r²SCAN run on hexagonal CdGa2O6Sn (P-6m2, #187) finished: DOS near EF (about ±0.2 eV) = 0.093 states/eV per atom
PBEsol+SOC run on tetragonal indium bismuthide (P4/nmm, #129) finished: DOS near EF (about ±0.2 eV) = 0.192 states/eV per atom, mean magnitude of the group velocity on the Fermi surface = 4.841 10⁵ m/s
GGA-PBEsol run on monoclinic AlAs4Ga3 (Cm, #8) finished: mass per unit volume = 4.899 g/cc, average nearest-neighbour interatomic distance = 2.449 Å, lattice parameter along the a axis = 14.86 Å, b-axis lattice constant = 3.994 Å, c-axis length = 6.913 Å, cell angle beta (conventional cell) = 117.7 degrees
MACE-MPA-0 (machine-learned potential) run on monoclinic Cs2CuNaO2 (C2/m, #12) finished: GH = 5.55 GPa, polycrystalline Young's modulus (Hill) = 14.78 GPa, Poisson's ratio νH in the Hill approximation = 0.332, polycrystalline longitudinal sound velocity = 2.533 km/s, speed of sound (shear waves, polycrystal) = 1.269 km/s, elastic-constant Debye temperature TD = 135.1 K
r2SCAN+rVV10 run on orthorhombic PbSSeSn (Amm2, #38) finished: lattice parameter along the a axis = 4.250 Å, b-axis lattice constant = 4.201 Å, c-axis length = 11.78 Å, mass per unit volume = 6.901 g/cc, average nearest-neighbour interatomic distance = 2.698 Å, shortest Se–neighbor distance in the first coordination shell = 2.652 Å
LDA (VWN) run on trigonal Cu2GaO4Sc (P-3m1, #164), using the Cu2GaAlO4 cell parameters finished: calculated minimum direct energy gap = 1.920 eV
GGA-PBE run on ZrSeTe (R3m) (remark: doubtful: it includes the strain energy of another functional's geometry) finished: ΔHf = -1.00 eV/atom
rSCAN run on cubic tungsten (Im-3m, #229) finished: compression modulus = 331 GPa [observed: bulk modulus = 310 GPa (bcc)]
r²SCAN run on orthorhombic silver sulfide (Cmce, #64) finished: mass per unit volume = 7.298 g/cc, average nearest-neighbour interatomic distance = 2.578 Å, lattice parameter along the a axis = 4.766 Å, b-axis lattice constant = 7.306 Å, c-axis length = 6.476 Å, average distance from the S site to its 8 nearest neighbors = 2.717 Å [observed: Ag2S (P21/c): density = 7.31 g/cm³]
PET-OMat-S (machine-learned potential) run on tetragonal NbScSn4 (I422, #97) finished: ΔHf = -0.20 eV/atom
RPBE run on tetragonal CaO6Sn2Sr (P4/mmm, #123) finished: effective mass of electrons = 0.20 m_0
revPBE run on orthorhombic CuIInP (I212121, #24), strained +4.5% in shear between [010] and [001] finished: strain energy Es = 2.026 meV atom⁻¹, shear stress = 0.508 GPa